DFT-r2SCAN predicts that CaSnF4 [P4/mmm] has a formation enthalpy of -3.24 eV atom⁻¹.
r²SCAN+rVV10 predicts that Cs2RbNpBr6 [P2_1/c] has a V/N of 41.6 Å³ per atom.